First-principles data

According to r2SCAN+rVV10, magnesium and molybdenum co-doped ZrO2, monoclinic P21/c polymorph, 3.12% and 3.12% of cation sites respectively (zero stress, one Zr30MgMoO64 special quasirandom structure (SQS)) (remark: not checked against measurements) has a shortest edge of the pseudocubic cell of 5.117 Å, a middle edge of the pseudocubic cell of 5.218 Å and a longest edge of the pseudocubic cell of 5.282 Å.

At the optB88-vdW//r2SCAN+rVV10 level, the reaction [C2H3O2]* + MoCl5 → Cl* + [C2H3O2]MoCl4 at a full inhibitor layer of acetic acid (bound by AcOH + OH* → C2H3O2* + H2O; 3.4 per nm²) on amorphous SiO2 surface bearing 4.1 OH groups per nm² (1.45 nm² periodic slab model) (remark: not checked against measurements; from a constrained structure, not a true saddle; one patch of a glass that a learned potential made; the slab has a lower form) shows a transition-state energy (relative to the separated reactants) of 0.45 eV and an activation barrier (from the adsorbed state) of 1.66 eV.

At the ωB97M-V//ωB97X-D3(BJ) level, gaseous Ir(OH)3⁺ (cation of: trihydroxoiridium) shows a ground-state spin multiplicity of 2.

At the ωB97M-V/SMD//B3LYP-D4 level, the first intermediate of Sc–O bond scission in Sc(OH)F(H2O)-OSc(OH)2(H2O) (Sc2O3 cluster model) by aqueous HF2⁻ (3 further explicit waters, etchant at 1 mol/L, a path on which the metal first binds the new group; at this point: with the bond whole and a new group other than water on the metal) shows a Sc-O Wiberg bond order (bond to the leaving group) of 0.37, an intrinsic atomic orbital charge on the central Sc of 1.39 e and an intrinsic atomic orbital charge on the leaving O of -0.87 e.

According to CCSD(T)//ωB97X-D3(BJ), the gas-phase dissociative electron attachment e⁻ + GeMe2F2 → GeMeF2⁻ + CH3 (remark: not checked against measurements) has a thermochemical threshold energy at 0 K of 1.07 eV.

At the r2SCAN+rVV10 on rescaled rev-vdW-DF2 geometries level, F in place of one Ti atom 2.2 Å below the TiN(100) surface (F shifts off the site during geometry optimization) (remark: the same calculation in rev-vdW-DF2 missed its lab check on pure metals; metastable, as a structure with a displaced host atom lies lower; reference state: run without spin, though it may be magnetic) shows a segregation energy (from the like site 4.2 Å deep, negative if this site is favored) of -0.82 eV.

According to PBE0-D3(BJ)//ωB97X-D3(BJ), the gas-phase dissociation TeCl(SH) → TeCl + SH (remark: not checked against measurements) has a bond dissociation energy at 0 K of 2.28 eV.

At the r²SCAN level, an O atom (bonded to 2 In and 2 Zn; 2.11 Å from the defect) at an O vacancy holding two H (charge +2; as one H on metal and a hydroxyl; the missing O was bonded to 3 In and 1 Zn; nearest metals Zn at 2.1 Å, In at 2.1 Å, In at 2.2 Å, In at 2.7 Å and Zn at 2.8 Å) in amorphous In-Zn oxide (In:Zn = 1:3) (remark: such values missed their lab check; a learned potential made the glass) shows a quadrupole coupling C_Q of ¹⁷O of 2.55 MHz and a field-gradient asymmetry η of 0.67.

According to PBE0-D3(BJ), the gas-phase reaction SiMe3(NHEt) → SiMe3(NH2) + C2H4 (remark: not checked against measurements) has a reaction enthalpy at 298 K of 80.0 kJ/mol and a reaction entropy at 298 K and 1 bar of 157 J/(mol K).

According to ωB97M-V without VV10//ωB97X-D3(BJ), gaseous AlMe2(NH3) (name: amminedimethylaluminium) (remark: not checked against measurements) has a mean static electronic polarizability of 14.2 Å³.

According to r2SCAN-D4//ωB97X-D3(BJ), the gas-phase ion-pair formation e⁻ + HfH(NMe2)2 → Hf(NMe2)2⁺ + H⁻ + e⁻ (remark: not checked against measurements) has a thermochemical threshold energy at 0 K of 8.09 eV.

At the a collision-limit estimate on PBE0-D3(BJ) with Lindemann falloff level, the gas-phase reaction Ta((CH3)3CN)(N(CH3)2)3 → Ta(N(CH3)2)3 + (CH3)3CN (remark: not checked against measurements; a species has a lower, rearranged form; the products need a change of spin) shows a log10 of an upper bound on the rate constant in s⁻¹ (300 °C, in 100 Pa of N2) of -33.1.

According to r²SCAN, a freestanding nanowire (growth direction [110], diameter 0.47 nm) of NiSi2 in Fm-3m (5-atom Ni2Si3 repeat unit, axial transport at 300 K) (remark: not checked against measurements; magnetic here, unlike the bulk, perhaps spuriously; its moments gain little, and may vanish with more k-points) has a ballistic conductance (Fermi level shifted by -0.2 eV) of 3.19 G₀, a ballistic conductance (Fermi level shifted by -0.1 eV) of 2.69 G₀, a ballistic conductance (Fermi level shifted by +0.1 eV) of 2.23 G₀ and a ballistic conductance (Fermi level shifted by +0.2 eV) of 1.36 G₀.

According to ωB97M(2)//PBE0-D3(BJ), the gas-phase reaction Al(CH3CH(CH2)CH3)2(Me-amd) → Al(CH3CH(CH2)CH3)(Me-amd)(CH2) + CH3CHCH3 (Me-amd: N,N'-dimethylacetamidinate) (remark: not checked against measurements) has a reaction enthalpy at 298 K of 349.7 kJ/mol.

According to DD-PBE0 on HSE06 geometries, the In vacancy (V_In) in InP (charge -2, spin 1/2, about C3v symmetry, nucleus: P with 3 In at 2.56 Å, with the most spin) has a net spin on the atom (in its Voronoi cell) of 0.682 electrons.

According to ωB97M-V//ωB97X-D3(BJ), the gas-phase dissociative electron attachment e⁻ + EtCpH → C5H5 (SMILES [C]1=CC=CC1) + C2H5⁻ (parent molecule: 1-ethylcyclopentadiene) (remark: not checked against measurements) has a thermochemical threshold energy at 0 K of 4.80 eV.

At the transition-state theory on r2SCAN+rVV10 (no better than guessing on published processes) level, the initial uptake of (1-ethyl-1,4-cyclohexadiene)(ethylbenzene)ruthenium after the inhibitor pyridine (100 Pa; a layer with a one-molecule gap in each cell wherever it stays) on bare TiN(100) versus amorphous SiO2 with 4.1 OH per nm² (precursor at 10 Pa) (remark: this method missed its lab check on sticking probabilities; first steps on ideal surfaces, not a film's selectivity; one patch of a glass that a learned potential made; the limits are for a further step that takes 1 s or no time; the reference surface relaxed to a lower form; the slab has a lower form; this approach missed its lab check on selectivity; uptake on SiO2 is rough; uptake on TiN(100) may be too low) shows a lower limit of log10 of the uptake rate on TiN(100) over that on SiO2 (150 °C) of -51.2, a lower limit of log10 of the uptake rate on TiN(100) over that on SiO2 (250 °C) of -42.2, a lower limit of log10 of the uptake rate on TiN(100) over that on SiO2 (350 °C) of -35.6, a upper limit of log10 of the uptake rate on TiN(100) over that on SiO2 (150 °C) of -46.9, a upper limit of log10 of the uptake rate on TiN(100) over that on SiO2 (250 °C) of -35.0 and a upper limit of log10 of the uptake rate on TiN(100) over that on SiO2 (350 °C) of -28.0.

At the HISS level, an O dangling bond on an O with a single Hf neighbor near the interface of amorphous HfO2 on single-layer MoS2 (2.0 Å into the a-HfO2 from interface 1) (remark: one site in one model; a metastable level in HSE06; the same calculation in HSE06 missed its lab check) shows a transition level above valence band of monolayer MoS2 (+1/0) of 1.04 eV and a transition level above valence band of monolayer MoS2 (0/-1) of 1.00 eV.

According to RPBE on rescaled rev-vdW-DF2 geometries, substitutional W on one Si site 1.5 Å below the Si-terminated IrSi(011) surface (b < a < c setting) (remark: the same calculation in rev-vdW-DF2 missed its lab check on pure metals; a whole plane shifted sideways, so it may depend on the slab's size) has a substitution energy (W taken from solid W, Si returned to solid Si) of 2.04 eV.

According to vdW-DF2, atomic H adsorbed on Cu(100), with half a layer of Cl in fourfold hollows (c(2×2)) (coverage 0.99 per nm²) has a shortest bond from adsorbate H to surface Cu of 1.85 Å.

At the LAK ΔSCF on r2SCAN geometries level, an O atom (of a hydroxyl; neighbours Zn at 2.14 Å (which has 4 O), In at 2.16 Å (6 O), In at 2.22 Å (6 O); H at 1.005 Å; 1.0 Å from the defect) at interstitial H (charge -1; as a hydroxyl; nearest metals Zn at 2.5 Å, Ga at 2.5 Å, Zn at 2.5 Å, In at 2.6 Å and In at 2.8 Å) in amorphous In-Ga-Zn oxide (In:Ga:Zn = 3:1:1) (remark: a learned potential made the glass; it may ionize in a larger cell; metals trap two of the electrons, and in HSE06 such forms are almost never as stable as charge +1; includes a lasting rearrangement of the glass; without the cell's charged background, about 0.2 eV higher per unit of positive charge) shows a core-level O 1s binding-energy shift (relative to its element's mean in the defect-free film) of 0.82 eV.

At the rev-vdW-DF2//r2SCAN+rVV10 level, the reaction O-[C4H12NSi]* + HfCl4 → O-HfCl3* + [C4H12NSi]Cl at a full inhibitor layer of bis(dimethylamino)dimethylsilane (bound by SiMe2(NMe2)2 + H* → SiC4H12N* + C2H7N; 1.7 per nm²), less one molecule per cell, on amorphous HfO2 surface bearing 6.7 OH groups per nm² (1.19 nm² periodic slab model) (remark: not checked against measurements; one patch of a glass that a learned potential made; other bonds change too) shows a reaction energy (from the separated reactants to the adsorbed products) of -0.52 eV and a reaction energy (from the separated reactants to the separated products) of -0.01 eV.

According to PBEsol, vacancy-compensated Gd-doped Pca2₁ HfO2, Gd on 12.5% of cation sites and vacancies on 3.12% of O sites ((001) film, -2% biaxial strain, Hf28Gd4O62 SQS cell, single domain, axis 1 = long axis, axis 3 ∥ P (fluorite reference)) (remark: not checked against measurements) has an elastic constant C11 of 385 GPa, an elastic constant C22 of 380 GPa, an elastic constant C33 of 404 GPa, an elastic constant C23 of 149 GPa, an elastic constant C13 of 140 GPa and an elastic constant C12 of 185 GPa.

At the ωB97M-V//PBE0-D3(BJ) level, the gas-phase reaction SiH3(OMe) → SiH2 + MeOH (remark: not checked against measurements) shows an activation enthalpy at 298 K (one step) of 315.5 kJ/mol, a Gibbs energy of activation at 298 K and 1 bar (one step) of 315 kJ/mol, a Gibbs energy of activation at 500 K and 1 bar (one step) of 314 kJ/mol and a Gibbs energy of activation at 700 K and 1 bar (one step) of 312 kJ/mol.